Simulation summary

* gaseous AlCl3(NCMe), name: (acetonitrile)trichloroaluminium: ωB97M-V without VV10//ωB97X-D3(BJ) (remark: not checked against measurements) static electronic polarizability (α_xx + α_yy + α_zz)/3 14.1 Å³
* gaseous Se(SH)2, name: bis(sulfanyl)selenium: ωB97M-V without VV10//ωB97X-D3(BJ) (remark: not checked against measurements) static electronic polarizability (α_xx + α_yy + α_zz)/3 11.0 Å³
* gaseous InMe2(tBu), name: (tert-butyl)dimethylindium: ωB97M-V without VV10//ωB97X-D3(BJ) (remark: not checked against measurements) static electronic polarizability (α_xx + α_yy + α_zz)/3 17.3 Å³
* gaseous ReMe3, name: trimethylrhenium: ωB97M-V without VV10//ωB97X-D3(BJ) (remark: not checked against measurements) static electronic polarizability (α_xx + α_yy + α_zz)/3 13.7 Å³
* gaseous ZrHF3, name: trifluorohydridozirconium: ωB97M-V without VV10//ωB97X-D3(BJ) (remark: not checked against measurements) static electronic polarizability (α_xx + α_yy + α_zz)/3 5.85 Å³
* gaseous RhF5, name: rhodium pentafluoride: ωB97M-V without VV10//ωB97X-D3(BJ) (remark: not checked against measurements) static electronic polarizability (α_xx + α_yy + α_zz)/3 7.38 Å³
* gaseous ZrMeCl2, name: dichloro(methyl)zirconium: ωB97M-V without VV10//ωB97X-D3(BJ) (remark: not checked against measurements) static electronic polarizability (α_xx + α_yy + α_zz)/3 13.2 Å³
* gaseous ScHCl2, name: dichlorohydridoscandium: ωB97M-V without VV10//ωB97X-D3(BJ) (remark: not checked against measurements) static electronic polarizability (α_xx + α_yy + α_zz)/3 9.67 Å³
* gaseous CuCp(NMe3), name: (cyclopentadienyl)(trimethylamine)copper: ωB97M-V without VV10//ωB97X-D3(BJ) (remark: not checked against measurements) static electronic polarizability (α_xx + α_yy + α_zz)/3 18.6 Å³
* gaseous MoH2, name: molybdenum dihydride: ωB97M-V without VV10//ωB97X-D3(BJ) (remark: not checked against measurements) static electronic polarizability (α_xx + α_yy + α_zz)/3 8.40 Å³
* gaseous Ta(NtBu)F, name: (tert-butylimido)fluorotantalum: ωB97M-V without VV10//ωB97X-D3(BJ) (remark: not checked against measurements; spin-contaminated) static electronic polarizability (α_xx + α_yy + α_zz)/3 18.4 Å³
* gaseous InMePh, name: methyl(phenyl)indium: ωB97M-V without VV10//ωB97X-D3(BJ) (remark: not checked against measurements) static electronic polarizability (α_xx + α_yy + α_zz)/3 19.9 Å³
* gaseous ScMe, name: methylscandium: ωB97M-V without VV10//ωB97X-D3(BJ) (remark: not checked against measurements; spin-contaminated) static electronic polarizability (α_xx + α_yy + α_zz)/3 17.4 Å³
* gaseous Si(vinyl), name: vinylsilicon: ωB97M-V without VV10//ωB97X-D3(BJ) (remark: not checked against measurements) static electronic polarizability (α_xx + α_yy + α_zz)/3 9.91 Å³
* gaseous GaMe(NMe2), name: (dimethylamido)(methyl)gallium: ωB97M-V without VV10//ωB97X-D3(BJ) (remark: not checked against measurements) static electronic polarizability (α_xx + α_yy + α_zz)/3 12.9 Å³
* gaseous ZrCl4(OH2), name: aquatetrachlorozirconium: ωB97M-V without VV10//ωB97X-D3(BJ) (remark: not checked against measurements) static electronic polarizability (α_xx + α_yy + α_zz)/3 15.7 Å³
* gaseous Ru(CO)3(tBu-dad), name: tricarbonyl(1,4-di-tert-butyl-1,4-diazabutadiene)ruthenium: ωB97M-V without VV10//ωB97X-D3(BJ) (remark: not checked against measurements) static electronic polarizability (α_xx + α_yy + α_zz)/3 34.9 Å³
* gaseous RhCp(cod), name: (1,5-cyclooctadiene)(cyclopentadienyl)rhodium: ωB97M-V without VV10//ωB97X-D3(BJ) (remark: not checked against measurements) static electronic polarizability (α_xx + α_yy + α_zz)/3 25.8 Å³
* gaseous SiH2(py), name: dihydrido(pyridine)silicon: ωB97M-V without VV10//ωB97X-D3(BJ) (remark: not checked against measurements) static electronic polarizability (α_xx + α_yy + α_zz)/3 16.6 Å³
* gaseous GaMe(NH2), name: amido(methyl)gallium: ωB97M-V without VV10//ωB97X-D3(BJ) (remark: not checked against measurements) static electronic polarizability (α_xx + α_yy + α_zz)/3 9.01 Å³
* gaseous Si(NMe2)2(OH), name: bis(dimethylamido)(hydroxo)silicon: ωB97M-V without VV10//ωB97X-D3(BJ) (remark: not checked against measurements) static electronic polarizability (α_xx + α_yy + α_zz)/3 15.8 Å³
* gaseous MoMeCl5, name: pentachloro(methyl)molybdenum: ωB97M-V without VV10//ωB97X-D3(BJ) (remark: not checked against measurements) static electronic polarizability (α_xx + α_yy + α_zz)/3 21.2 Å³
* gaseous FeCl3, name: iron trichloride: ωB97M-V without VV10//ωB97X-D3(BJ) (remark: not checked against measurements) static electronic polarizability (α_xx + α_yy + α_zz)/3 11.7 Å³
* gaseous GeCl3I, name: trichloroiodogermane: ωB97M-V without VV10//ωB97X-D3(BJ) (remark: not checked against measurements) static electronic polarizability (α_xx + α_yy + α_zz)/3 15.7 Å³
* gaseous PtBr, name: platinum monobromide: ωB97M-V without VV10//ωB97X-D3(BJ) (remark: not checked against measurements) static electronic polarizability (α_xx + α_yy + α_zz)/3 9.77 Å³
* gaseous AlO2, name: aluminium dioxide: ωB97M-V without VV10//ωB97X-D3(BJ) (remark: not checked against measurements) static electronic polarizability (α_xx + α_yy + α_zz)/3 5.45 Å³
* gaseous AlEtCl2, name: dichloro(ethyl)aluminium: ωB97M-V without VV10//ωB97X-D3(BJ) (remark: not checked against measurements) static electronic polarizability (α_xx + α_yy + α_zz)/3 11.4 Å³
* gaseous Si(iPr)4, name: tetraisopropylsilane: ωB97M-V without VV10//ωB97X-D3(BJ) (remark: not checked against measurements) static electronic polarizability (α_xx + α_yy + α_zz)/3 25.6 Å³
* gaseous GeMe3(OMe), name: methoxytrimethylgermane: ωB97M-V without VV10//ωB97X-D3(BJ) (remark: not checked against measurements) static electronic polarizability (α_xx + α_yy + α_zz)/3 12.7 Å³
* gaseous Sr(O2CH)2, name: bis(formato)strontium: ωB97M-V without VV10//ωB97X-D3(BJ) (remark: not checked against measurements) static electronic polarizability (α_xx + α_yy + α_zz)/3 8.86 Å³
* gaseous Ge(O)H, name: hydridooxogermanium: ωB97M-V without VV10//ωB97X-D3(BJ) (remark: not checked against measurements) static electronic polarizability (α_xx + α_yy + α_zz)/3 5.62 Å³
* gaseous ZnH(SiH3), name: hydrido(silyl)zinc: ωB97M-V without VV10//ωB97X-D3(BJ) (remark: not checked against measurements) static electronic polarizability (α_xx + α_yy + α_zz)/3 8.98 Å³